When a surface O atom (bonded to 2 H and Zn; donating 2 H bonds to O; 0.6 Å above the adsorbate-free surface's top heavy atom) beside reacted HCOOH (split into OH (on Zn) and CHO (on O and Zn)) on ZnO(0001) (wurtzite, hydroxylated, 5.6 bridging OH/nm²) (areal coverage of 0.92 per square nanometer) is calculated with r2SCAN ΔSCF on r2SCAN+rVV10 geometries (remark: the slab has an unscreened polarization field; the slab's own field lowers the top's lines by roughly 0.2 eV against the substrate's; other products may be lower), the O 1s core-level binding energy (CLBE, from the surface's pre-adsorption vacuum level, aligned to one measured peak) is 536.27 eV, the O 1s core-level shift with respect to the substrate line is 3.00 eV and the initial-state contribution to the substrate-referenced oxygen 1s binding-energy shift is 1.16 eV.

When a surface O atom (bonded to 2 Zr, and to Si of the adsorbate; 0.1 Å below the adsorbate-free surface's top heavy atom) beside the adsorbed product of the step O-H* + SiH(NMe2)3 → O-SiH(NMe2)2* + HNMe2 on hydroxylated monoclinic ZrO2(-111) surface (4.5 bridging OH/nm²) (areal coverage of 0.75 per square nanometer) is calculated with HSE06 ΔSCF on r2SCAN+rVV10 geometries (remark: its lab check passed, but had no case like this; the product may have lower forms), the O 1s core-level binding energy (CLBE, from the surface's pre-adsorption vacuum level, aligned to one measured peak) is 535.22 eV and the O 1s core-level shift with respect to the substrate line is 0.59 eV.

We ran HSE06 ΔSCF on r2SCAN+rVV10 geometries on a surface O atom (bonded to 2 La, and to W of the adsorbate; 0.2 Å above the adsorbate-free surface's top heavy atom) beside the adsorbed product of the step O-H* + WF6 → O-WF5* + HF on hydroxylated hexagonal La2O3(0001) (10.0 OH/nm²) (areal coverage of 0.83 per square nanometer) (remark: its lab check passed, but had no case like this; one of several forms of this termination; the surface is metastable, as it has a lower form; the product may have lower forms; a little less sure, as it converged slowly) and found that its O 1s core-level binding energy (CLBE, from the surface's pre-adsorption vacuum level, aligned to one measured peak) is 533.95 eV.

When an O atom (in C2H5O; bonded to C, and to 3 Ta of the surface) of reacted EtOH (split into C2H5O (on Ta) and H (on Ta)) on bare θ-TaN(0001), ending in Ta (areal coverage of 1.12 per square nanometer) is calculated with r2SCAN ΔSCF on r2SCAN+rVV10 geometries (remark: its lab check passed, but had no case like this; the surface is metastable, as it has a lower form; other products may be lower), the O 1s core-level binding energy relative to EF (calibrated against one experimental peak) is 532.48 eV.

When a surface O atom (bonded to Si, and to W of the adsorbate; 0.3 Å below the adsorbate-free surface's top heavy atom) beside the adsorbed product of the step O-WCl4* + AlMe3 → O-WMeCl3* + AlMe2Cl (earlier: WCl5 binds at O-H and loses Cl as HCl) on OH-terminated α-cristobalite SiO2(101) bearing 4.9 single Si–OH groups per square nanometer (areal coverage of 0.61 per square nanometer) is calculated with HSE06 ΔSCF on r2SCAN+rVV10 geometries (remark: its lab check passed, but had no case like this; the product may have lower forms), the O 1s core-level binding energy (CLBE, from the surface's pre-adsorption vacuum level, aligned to one measured peak) is 537.81 eV and the O 1s core-level shift with respect to the substrate line is -0.14 eV.

We ran PBEsol ΔSCF on r2SCAN+rVV10 geometries on an O atom (in C6H5CoO; bonded to C, and to Ni of the surface) of the adsorbed product of the step CoCp(CO)2 → Co(C5H5)(CO)* + CO* on bare (111)-oriented nickel surface (areal coverage of 1.20 per square nanometer) (remark: its lab check passed, but had no case like this; the product may have lower forms) and found that its O 1s core-level binding energy relative to EF (calibrated against one experimental peak) is 530.96 eV.

When a surface O atom (bonded to H and 3 Al; donating an H bond to S; 0.1 Å above the adsorbate-free surface's top heavy atom) beside reacted EtSH (split into C2H5S (on Al) and H (on O)) on bare α-Al2O3(1-102) (coverage 0.82 per nm²) is calculated with HSE06 ΔSCF on r2SCAN+rVV10 geometries (remark: its lab check passed, but had no case like this; other products may be lower), the O 1s core-level binding energy (CLBE, from the surface's pre-adsorption vacuum level, aligned to one measured peak) is 537.31 eV and the O 1s core-level shift with respect to the substrate line is 1.41 eV.

When an O atom (in C2H7O3Sn; bonded to C and Sn, and to Zn of the surface; accepting an H bond from O) of the adsorbed product of the step O-Sn(OMe)3* + H2O → O-Sn(OH)(OMe)2* + MeOH (earlier: Sn(OMe)4 monomer binds at O-H and loses OMe as MeOH) on am-InGaZnO4 with a surface OH concentration of 6.9 per nm² (areal coverage of 0.86 per square nanometer) is calculated with PBEsol ΔSCF on r2SCAN+rVV10 geometries (remark: its lab check passed, but had no case like this; one small patch, and a learned potential made the glass; the surface is metastable, as it has a lower form; the product may have lower forms), the O 1s core-level binding energy (CLBE, from the surface's pre-adsorption vacuum level, aligned to one measured peak) is 536.65 eV and the O 1s core-level shift with respect to the substrate line is 2.01 eV.

We ran r2SCAN ΔSCF on r2SCAN+rVV10 geometries on an O atom (bonded to H and C; accepting an H bond from O, donating an H bond to O) of intact adsorbed hexafluoroacetylacetone (enol) on hydroxylated m-HfO2(-111) surface with terminal OH, bridging OH and H2O coverages of 2.3, 2.3 and 2.3 nm⁻² (areal coverage of 0.76 per square nanometer) (remark: its lab check passed, but had no case like this; at best metastable, as a reacted form is lower; a bond of the surface opens) and found that its O 1s core-level binding energy (CLBE, from the surface's pre-adsorption vacuum level, aligned to one measured peak) is 537.59 eV, its O 1s core-level shift with respect to the substrate line is 2.85 eV, its initial-state contribution to the substrate-referenced oxygen 1s binding-energy shift is 1.40 eV and its final-state term of ΔEB(O 1s) relative to the substrate peak is 1.45 eV.

We ran PBEsol ΔSCF on r2SCAN+rVV10 geometries on a surface O atom (bonded to Ta, and to Hf of the adsorbate; level with the adsorbate-free surface's top heavy atom) beside the adsorbed product of the step O-H* + O-Hf(NEtMe)3* → (O)2Hf(NEtMe)2* + HNEtMe (earlier: Hf(NEtMe)4 binds at O-H and loses NEtMe as HNEtMe) on am-Ta2O5 with a surface OH concentration of 4.7 per nm² (areal coverage of 0.79 per square nanometer) (remark: its lab check passed, but had no case like this; one small patch, and a learned potential made the glass; the surface is metastable, as it has a lower form; the product may have lower forms) and found that its O 1s core-level binding energy (CLBE, from the surface's pre-adsorption vacuum level, aligned to one measured peak) is 534.81 eV and its O 1s core-level shift with respect to the substrate line is -0.53 eV.

We ran PBEsol ΔSCF on r2SCAN+rVV10 geometries on an O atom (bonded to H, and to Ti of the surface) of intact adsorbed OH on NH/TiN(111) (1 ML, bulk-continuation N sites) (areal coverage of 1.08 per square nanometer) (remark: its lab check passed, but had no case like this; an idealized termination; a bond of the surface opens) and found that its O 1s core-level binding energy relative to EF (calibrated against one experimental peak) is 532.34 eV.

When an O atom (bonded to 1 Si at 1.63 Å, 1 Hf at 2.04 Å and 1 Ti at 2.07 Å; bonded to the added Si; 2.0 Å into the monoclinic HfO2(001) from the electrode's outer plane) at Si on Hf's site (2.9 Å into the monoclinic HfO2(001) from the electrode's outer plane) in a stack of m-HfO2(001) between two Ti3AlC(001) contacts is calculated with LAK ΔSCF on r2SCAN geometries (remark: atoms' shifts narrowly missed their lab check; one small model of the interface; the stack's own moments are left out; the oxide's binding energies are probably too high), the Fermi-level-referenced O 1s binding energy (calibrated with one measured line) is 532.00 eV.

We ran r2SCAN ΔSCF on r2SCAN+rVV10 geometries on an O atom (bonded to H and C; donating an H bond to O) of intact adsorbed hexafluoroacetylacetone (enol) on bare Pt(111) (coverage 0.94 per nm²) (remark: its lab check passed, but had no case like this) and found that its O 1s core-level binding energy relative to EF (calibrated against one experimental peak) is 532.00 eV.

We ran HSE06 ΔSCF on r2SCAN+rVV10 geometries on a surface O atom (bonded to H and Si, and to Zr of the adsorbate; 0.1 Å below the adsorbate-free surface's top heavy atom; one of 2 alike) beside reacted ZrCl4 (split into Cl3Zr (on O) and Cl (with no bond to the surface)) on OH–Si(111) with 100% coverage of the atop sites (areal coverage of 0.87 per square nanometer) (remark: its lab check passed, but had no case like this; an idealized termination; other products may be lower) and found that its O 1s core-level binding energy (CLBE, from the surface's pre-adsorption vacuum level, aligned to one measured peak) is 537.37 eV.

When an O atom (bonded to C; O-C 1.18 Å; one of 4 alike) of intact adsorbed dicobalt hexacarbonyl tert-butylacetylene on bare (111)-oriented iridium surface (areal coverage of 0.63 per square nanometer) is calculated with RPBE ΔSCF on r2SCAN+rVV10 geometries (remark: its lab check passed, but had no case like this; partly dissociated, with a bond stretched by over 18%; at best metastable, as a reacted form is lower), the O 1s core-level binding energy relative to EF (calibrated against one experimental peak) is 530.93 eV.

We ran r2SCAN ΔSCF on an added O atom (bonded to 2 Ti at 1.82 to 1.95 Å and 1 Ta at 2.18 Å; 1.8 Å into the amorphous Ta2O5 from the electrode's outer plane) at interstitial O (1.8 Å into the amorphous Ta2O5 from the electrode's outer plane) in a stack of amorphous Ta2O5 sandwiched between TiN(001) electrodes with 5.2 additional O atoms/nm² (remark: atoms' shifts narrowly missed their lab check; one small model of the interface; includes a wider rearrangement of the stack; the oxide's binding energies are probably too high) and found that its Fermi-level-referenced O 1s binding energy (calibrated with one measured line) is 529.87 eV.

When a surface O atom (bonded to 3 Cu, and to Si of the adsorbate; 0.1 Å above the adsorbate-free surface's top heavy atom) beside reacted Si(nPr)Cl3 (split into C3H7Cl2Si (on Cu and O) and Cl (on Cu)) on clean (111) surface of Cu2O (areal coverage of 0.81 per square nanometer) is calculated with PBEsol ΔSCF on r2SCAN+rVV10 geometries (remark: its lab check passed, but had no case like this; another termination may be more stable; the surface is metastable, as it has a lower form; includes a rearrangement of the slab; other products may be lower), the O 1s core-level binding energy (CLBE, from the surface's pre-adsorption vacuum level, aligned to one measured peak) is 537.25 eV and the O 1s core-level shift with respect to the substrate line is 1.24 eV.

We ran PBEsol ΔSCF on r2SCAN+rVV10 geometries on an O atom (bonded to C, and to Co of the surface; one of 2 alike) of intact adsorbed tricarbonyl(1,3-cyclohexadiene)ruthenium on bare (0001)-oriented cobalt surface (areal coverage of 1.19 per square nanometer) (remark: its lab check passed, but had no case like this) and found that its O 1s core-level binding energy relative to EF (calibrated against one experimental peak) is 530.93 eV.

We ran PBEsol ΔSCF on r2SCAN+rVV10 geometries on a surface O atom (bonded to In, and to Ta of the adsorbate; 1.0 Å above the adsorbate-free surface's top heavy atom) beside reacted TaCl5 (split into Cl4Ta (on In and O) and Cl (on In)) on clean (111) facet of bixbyite-structured In2O3 (areal coverage of 0.56 per square nanometer) (remark: its lab check passed, but had no case like this; other products may be lower) and found that its O 1s core-level binding energy (CLBE, from the surface's pre-adsorption vacuum level, aligned to one measured peak) is 535.70 eV and its O 1s core-level shift with respect to the substrate line is 0.59 eV.

We ran PBEsol ΔSCF on r2SCAN+rVV10 geometries on a surface O atom (bonded to Ga, and to C of the adsorbate; 0.2 Å above the adsorbate-free surface's top heavy atom) beside intact adsorbed acetylacetone (enol) on clean β-Ga2O3(010) surface (areal coverage of 0.73 per square nanometer) (remark: its lab check passed, but had no case like this; the surface is metastable, as it has a lower form; at best metastable, as a reacted form is lower; a bond of the surface opens) and found that its O 1s core-level binding energy (CLBE, from the surface's pre-adsorption vacuum level, aligned to one measured peak) is 536.82 eV and its O 1s core-level shift with respect to the substrate line is 0.40 eV.

We ran HSE06 ΔSCF on r2SCAN+rVV10 geometries on a surface O atom (bonded to Ge, and to Zr of the adsorbate; level with the adsorbate-free surface's top heavy atom) beside the adsorbed product of the step O-H* + Zr(NMe2)4 → O-Zr(NMe2)3* + HNMe2 on Ge(100)-(2×1):H,OH with one of each on every dimer and all OH along the same edge of the row (areal coverage of 0.78 per square nanometer) (remark: its lab check passed, but had no case like this; the product may have lower forms) and found that its O 1s core-level binding energy (CLBE, from the surface's pre-adsorption vacuum level, aligned to one measured peak) is 534.74 eV.

When an O atom (in O3Ru; bonded to Ru, and to P of the surface) of reacted RuO4 (split into O3Ru (on In and P) and O (on In and P)) on clean (110) surface of InP (areal coverage of 0.68 per square nanometer) is calculated with PBEsol ΔSCF on r2SCAN+rVV10 geometries (remark: its lab check passed, but had no case like this; other products may be lower), the O 1s core-level binding energy (CLBE, from the surface's pre-adsorption vacuum level, aligned to one measured peak) is 536.22 eV.

When a surface O atom (bonded to H and 3 Mg, and to Mg of the adsorbate; 0.1 Å above the adsorbate-free surface's top heavy atom; one of 2 alike) beside the adsorbed product of the step O-Mg(C5H5)* + O3 → O-Mg(C5H5O3)* (earlier: MgCp2 binds at O-H and loses Cp as CpH) on hydroxylated MgO(111) (13.1 bridging OH/nm²) (areal coverage of 1.09 per square nanometer) is calculated with PBEsol ΔSCF on r2SCAN+rVV10 geometries (remark: its lab check passed, but had no case like this; the product may have lower forms), the O 1s core-level binding energy (CLBE, from the surface's pre-adsorption vacuum level, aligned to one measured peak) is 534.40 eV and the O 1s core-level shift with respect to the substrate line is 2.04 eV.

We ran LAK ΔSCF on r2SCAN geometries on an added O atom (bonded to 6 W at 1.96 to 2.68 Å; 3.6 Å into the electrode from the electrode's outer plane) at interstitial O (3.6 Å into the electrode from the electrode's outer plane) in a stack of amorphous SiO2 between W(110) electrodes with 1.8 more O per nm² (remark: atoms' shifts narrowly missed their lab check; one small model of the interface; the stack has a lower, rebuilt form) and found that its Fermi-level-referenced O 1s binding energy (calibrated with one measured line) is 531.85 eV.

When an O atom (bonded to Mo) of intact adsorbed MoO2Cl2 on clean (111) facet of bixbyite-structured Y2O3 (areal coverage of 0.52 per square nanometer) is calculated with PBEsol ΔSCF on r2SCAN+rVV10 geometries (remark: its lab check passed, but had no case like this; partly dissociated, with a bond stretched by over 18%; at best metastable, as a reacted form is lower; less sure, as electrons probably drifted into a level that the hole pulls down), the O 1s core-level binding energy (CLBE, from the surface's pre-adsorption vacuum level, aligned to one measured peak) is 536.13 eV and the O 1s core-level shift with respect to the substrate line is 2.08 eV.

We ran r2SCAN ΔSCF on r2SCAN+rVV10 geometries on an O atom (bonded to C, and to Ru of the surface; one of 4 alike) of intact adsorbed dicobalt hexacarbonyl tert-butylacetylene on bare (0001)-oriented ruthenium surface (areal coverage of 0.63 per square nanometer) (remark: its lab check passed, but had no case like this; partly dissociated, with a bond stretched by over 18%) and found that its O 1s core-level binding energy relative to EF (calibrated against one experimental peak) is 530.73 eV.

We ran RPBE ΔSCF on r2SCAN+rVV10 geometries on an O atom (in OH; bonded to H, and to 3 Cu of the surface) of the adsorbed product of the step H2O → OH* + H* (H2O dissociates at a bond to H) on bare (111)-oriented copper surface (areal coverage of 1.14 per square nanometer) (remark: the product may have lower forms) and found that its O 1s core-level binding energy relative to EF (calibrated against one experimental peak) is 531.21 eV.

We ran r2SCAN ΔSCF on the mean line of the regular O atoms 3 to 5.5 Å from the metal in the amorphous Al2O3 in a stack of a-Al2O3 between two TaN(001) contacts (remark: one small model of the interface; the stack has a lower, rebuilt form; the oxide's binding energies are probably too high) and found that its Fermi-level-referenced O 1s binding energy (calibrated with one measured line) is 532.70 eV.

When a surface O atom (bonded to Sn, and to Si of the adsorbate; accepting an H bond from O; level with the adsorbate-free surface's top heavy atom) beside the adsorbed product of the step O-H* + Si2Cl6 → O-Si(SiCl3)Cl2* + HCl (SiCl3 = trichlorosilyl) on hydroxylated rutile SnO2(110) with surface densities of 4.7 terminal and 4.7 bridging OH per nm² (areal coverage of 0.78 per square nanometer) is calculated with HSE06 ΔSCF on r2SCAN+rVV10 geometries (remark: its lab check passed, but had no case like this; the product may have lower forms), the O 1s core-level binding energy (CLBE, from the surface's pre-adsorption vacuum level, aligned to one measured peak) is 536.28 eV and the O 1s core-level shift with respect to the substrate line is 0.25 eV.

When an O atom (in C11H10Co2O5; bonded to C, and to 3 W of the surface) of the adsorbed product of the step CCTBA → CO* + C11H10Co2O5* (CCTBA dissociates at its Co-C bond) on bare W(110) (coverage 0.88 per nm²) is calculated with PBEsol ΔSCF on r2SCAN+rVV10 geometries (remark: its lab check passed, but had no case like this; the product may have lower forms), the O 1s core-level binding energy relative to EF (calibrated against one experimental peak) is 532.31 eV.

When an O atom (in C12H10Co2O6; bonded to C, and to Al of the surface; O-C 1.19 Å, O-surface Al 2.02 Å) of reacted dicobalt hexacarbonyl tert-butylacetylene (rearranged) on clean (10-10) surface of AlN (areal coverage of 0.59 per square nanometer) is calculated with HSE06 ΔSCF on r2SCAN+rVV10 geometries (remark: its lab check passed, but had no case like this; other products may be lower; less sure, as electrons probably drifted into a level that the hole pulls down), the O 1s core-level binding energy (CLBE, from the surface's pre-adsorption vacuum level, aligned to one measured peak) is 538.77 eV.

When an O atom (in C2CoNO3; bonded to C; one of 2 alike) of the adsorbed product of the step Co(CO)3(NO) → Co(CO)2(NO)* + CO on β-Si3N4(0001) with 6.0 NH2 and 6.0 NH per nm² (coverage 0.67 per nm²) is calculated with PBEsol ΔSCF on r2SCAN+rVV10 geometries (remark: its lab check passed, but had no case like this; the product may have lower forms; less sure, as electrons probably drifted into a level that the hole pulls down), the O 1s core-level binding energy (CLBE, from the surface's pre-adsorption vacuum level, aligned to one measured peak) is 537.27 eV.